DFT results

orthorhombic Ca₂Zn₃Ga₄Si (C222), Li_{Ga} defect (site 2 of 3), substituted fraction x = 1/12 by hybrid DFT (HSE06) -> electronic DOS in a window of about ±0.4 eV centered on the Fermi energy 0.243 states/eV per atom
tetragonal Fe₆CoGe (P4/mmm), Al_{Co} defect, substituted fraction x = 1/4 by PBEsol+DMFT -> max. long-lived d moment (PM state) 2.349 μ_B, maximum equal-time d-shell moment 2.618 μ_B
orthorhombic V₅Sn(100) surface (Cmmm), 4.3 Å thick by r2SCAN+D3(BJ) -> surface energy σ 2.6 J m⁻²
monoclinic Hf₆ZrC₃N₄ (C2/m), Cᵢ⁰ defect, 42-atom supercell, elemental reference states by hybrid DFT (HSE06) (remark: doubtful: it includes the strain energy of another functional's geometry) -> ΔEf 4.8 eV
trigonal Zr₆RuTe₂ (P31m), S_{Te} defect, substituted fraction x = 1/6 by r2SCAN+D3(BJ)-ATM -> electronic DOS in a window of about ±0.4 eV centered on the Fermi energy 0.722 states/eV per atom
monoclinic Sr₂PtZn(100) surface (P2₁/m), 11.5 Å thick by r2SCAN+SOC -> surface energy σ 0.6 J m⁻²
orthorhombic Cu₄Sn₃Bi (Pmm2), Cd_{Bi} defect, substituted fraction x = 1/4 by N12 -> electronic DOS in a window of about ±0.4 eV centered on the Fermi energy 0.341 states/eV per atom
tetragonal Y₄ScS₄ (I4/m) by HISS -> calculated band gap 0.0 eV
triclinic ordered Ta₀.₅Nb₁.₅O₅ (P1), Va_{O}⁰ defect (site 9 of 10), 28-atom supercell, elemental reference states by r2SCAN+D3(BJ) (remark: doubtful: it includes the strain energy of another functional's geometry) -> ΔEf 5.9 eV
cubic MgScPdNi (F-43m), Va_{Ni}⁰ defect, 32-atom supercell, elemental reference states by MACE-MPA-0 (machine-learned potential) -> ΔEf 0.8 eV
monoclinic Y₈Zn₂In (C2/m) by PET-MAD-S 1.6 (machine-learned potential) -> V/N 28 Å3/atom
tetragonal Ta₂Pd₉Ni (P4/mmm), Va_{Ni}⁰ defect, 48-atom supercell, elemental reference states by DFT (r2SCAN) -> ΔEf 0.4 eV